Simulation summary

1. B_Si at the a-Ti₀.₅₀Si₀.₅₀/Si contact (plane 3, site 1, 4 Si neighbours, wide sample 1): a tunnelling model on HSE06+SOC log10 of the contact resistivity in Ω cm² -8.39
2. P for Si in plane 5 (site 1, with 4 Si as neighbours) at a contact of amorphous Ti0.33Si0.67 on Si, sample 1: HSE06+SOC segregation energy from the bulk -0.52 eV, shift of the electron barrier -1.149 eV
3. P impurity occupying Si site 1 in atomic plane 1 of an amorphous Ti₀.₅₀(Si,Ge)0.50 contact to Si₀.₅Ge₀.₅ (sample 4, neighbouring atoms: 2 Ti, 1 Ge and 3 Si): HSE06+SOC segregation energy from the bulk -0.98 eV, shift of the electron barrier -0.046 eV
4. O adlayer on a monolayer Mo film on W(110) under an imposed strain of +1%: the mean of r2SCAN and BEEF-vdW O adsorption energy at 1/4 ML -4.33 eV, O adsorption energy from 1/4 to 1/2 ML -4.05 eV, O adsorption energy from 1/2 to 1 ML -3.49 eV, change in work function at 1/4 ML 0.10 eV, upright O vibration at 1/4 ML 473 cm⁻¹, energy of swapping the top two layers under oxygen 0.13 eV/atom
5. silicon contacted by amorphous Ni₀.₅₀Si₀.₅₀ (sample 4) with Ga in place of Si at site 3 of plane 3 (4 neighboring Si atoms): HSE06 (VASP, unrelaxed, k points: 4) segregation energy from the bulk -0.33 eV, shift of the electron barrier 0.423 eV
6. oxygen on Ir(111) at +6.5% strain: BEEF-vdW (VASP, free layers: 2, k points: 12, layers: 4) O adsorption energy at 1/4 ML -2.17 eV, change in work function at 1/4 ML -0.03 eV
7. Mo Σ13(510) GB (2× supercell) with co-segregated interstitial S (site 1) and interstitial C (site 2): r2SCAN (CP2K, on a learned potential's structure, mesh ang: 28, transmission mesh ang: 130) specific resistance 0.845 fΩ m²
8. (112̄2) grain boundary in ruthenium with carbon occupying interstitial position 2: r²SCAN segregation energy per defect -0.11 eV, excess volume 0.346 Å
9. insertion reaction of AlH with the H₃CH₂Si–SH σ bond: CCSD(T) (Psi4, basis: cc-pV(T+d)Z) binding energy of the complex 24.18 kJ/mol
10. Σ3(112) boundary in tungsten (3-fold cell) with F segregated to interstitial site 1, Si to interstitial site 3 and S to the tight substitutional site: r2SCAN (our DFT code, on a learned potential's structure, mesh ang: 32) segregation energy per defect -0.21 eV
11. O2 on Ta(110), with oxygen at 1/2 ML: BEEF-vdW (VASP, free layers: 2, k points: 12, layers: 4) O2 dissociation barrier 0.00 eV, O2 dissociative adsorption energy -8.14 eV, work function before O2 arrives 5.09 eV
12. S-doped Cu Σ17(223) grain boundary (structure II, open substitutional site): r2SCAN (our DFT code, on a learned potential's structure) specific resistance 0.55 fΩ m²
13. silicon contacted by amorphous Ti₀.₅₀Si₀.₅₀ (sample 23) with Al in place of Si at site 1 of plane 2 (4 neighboring Si atoms): r²SCAN volume added by the dopant 0.847 Å³, energy left once the dopant is taken out 0.00016 eV, volume change left once the dopant is taken out, in size 0.016 Å³
14. oxidative addition of the H₃Si–Cl bond to SiH(OH): CCSD(T) at the basis limit insertion barrier 21.72 kJ/mol, reaction energy -187.58 kJ/mol
15. interfacial O-Si⁴⁺-O hop of Ga in Si(110)/SiO₂ (model E, site 18, θ(Si-O-Si) = 146° and 124°, q = +1): HSE06 (VASP, on relaxed structures) formation energy relative to the atom in crystalline Si and a host with the same charge 2.33 eV
16. Si hop via Si1+–O–Si4+ at the (110) Si/SiO₂ interface (model A, strain ε = +1.7%, across 28, θ_Si–O–Si = 150°): HSE06 (VASP, on a learned potential's structure, cutoff ev: 600, fock grid: Normal, mesh: 3) energy change in the hop 1.14 eV